Computed values

Crystal	Symmetry	System	Theory	Result
CdInSbTe	R3m	-	r2SCANh	calculated lowest direct band-gap energy E_dir 0.894 eV
ScAlN₂	P4̄m2	at 3 GPa	GW (G0W0@PBE)	calculated lowest direct band-gap energy E_dir 4.200 eV
yttrium scandate	Imma	-	hybrid DFT (HSE06)	calculated lowest direct band-gap energy E_dir 5.221 eV
Mg₃Cd₂HgSe₆	P3m1	on the lattice of Mg3Cd2HgS6	hybrid DFT (HSE06)	calculated lowest direct band-gap energy E_dir 1.831 eV
LiSi₂P₃	Imm2	+1.5% shear strain between [001] and [100]	SOGGA11-X	calculated lowest direct band-gap energy E_dir 2.623 eV; elastic strain energy 0.730 meV atom⁻¹; shear stress σs 0.820 GPa
LiScTe₂	P3m1	-	hybrid DFT (HSE06)	calculated lowest direct band-gap energy E_dir 2.195 eV; hole eff. mass (directional harmonic avg.) 0.299 m₀
Ca₂TeCl₂	P3̄m1	-	HSEsol	calculated lowest direct band-gap energy E_dir 3.929 eV
2H-chromium disulfide	P6₃/mmc	+1.8% shear strain between [11-20] and [0001]	HSE06+D3	calculated lowest direct band-gap energy E_dir 1.425 eV; elastic strain energy 0.069 meV atom⁻¹; shear stress σs 0.079 GPa